Calculated properties

Calculations on Sr₂(SO₄)₂·H₂O (space group P3₁21) with DD-r2SCANH with spin-orbit coupling yield a DD-r²SCANH Eg(min. direct) − Eg(fundamental) of 0.00 eV. With DD-r2SCANH, we obtain for KSi₂BO₆ (space group P1) a DD-r²SCANH Eg(min. direct) − Eg(fundamental) of 0.00 eV. Calculations on barium nitride hydride (Ba₂NH) (space group R-3m) with DD-r2SCANH with spin-orbit coupling yield a DD-r²SCANH Eg(min. direct) − Eg(fundamental) of 0.28 eV. With DD-r2SCANH with spin-orbit coupling, we obtain for LiLuO₂ (space group Pnma) a DD-r²SCANH Eg(min. direct) − Eg(fundamental) of 0.00 eV. Calculations on AgBiW2O8 (space group I-4) with DD-r2SCANH with spin-orbit coupling yield a DD-r²SCANH Eg(min. direct) − Eg(fundamental) of 0.10 eV. With DD-r2SCANH with spin-orbit coupling, we obtain for NbBO₄ (space group I4₁/amd) a DD-r²SCANH Eg(min. direct) − Eg(fundamental) of 0.03 eV. With DD-r2SCANH with spin-orbit coupling, we obtain for ZrSe₂S (space group Pnma) a DD-r²SCANH Eg(min. direct) − Eg(fundamental) of 0.18 eV. Calculations on gallium tantalate (GaTaO₄) (space group C2/m) with DD-r2SCANH with spin-orbit coupling yield a DD-r²SCANH Eg(min. direct) − Eg(fundamental) of 0.28 eV. With DD-r2SCANH with spin-orbit coupling, we obtain for orthorhombic lithium indium sulfide a DD-r²SCANH Eg(min. direct) − Eg(fundamental) of 0.00 eV. Calculations on Si₂O₃F₂ (space group Fdd2) with DD-r2SCANH yield a DD-r²SCANH Eg(min. direct) − Eg(fundamental) of 0.00 eV. With DD-r2SCANH with spin-orbit coupling, we obtain for Sr₂Th₃Pa₂O₁₃ (space group R-3m) a DD-r²SCANH Eg(min. direct) − Eg(fundamental) of 0.02 eV. Calculations on Sr₅Sn₂P₆ (space group Pbam) with DD-r2SCANH with spin-orbit coupling yield a DD-r²SCANH Eg(min. direct) − Eg(fundamental) of 0.04 eV. With DD-r2SCANH with spin-orbit coupling, we obtain for Cs₂KRhF₆ (space group Fm-3m) a DD-r²SCANH Eg(min. direct) − Eg(fundamental) of 0.00 eV. Calculations on Li₇Y₃Ag₂P₆ (space group P31m) with DD-r2SCANH with spin-orbit coupling yield a DD-r²SCANH Eg(min. direct) − Eg(fundamental) of 0.92 eV. Calculations on Ra₂SrMoO₆ (space group R-3) with DD-r2SCANH with spin-orbit coupling yield a DD-r²SCANH Eg(min. direct) − Eg(fundamental) of 0.00 eV. With DD-r2SCANH with spin-orbit coupling, we obtain for Ba₃Si₂B₆O₁₆ (space group P-1) a DD-r²SCANH Eg(min. direct) − Eg(fundamental) of 0.09 eV.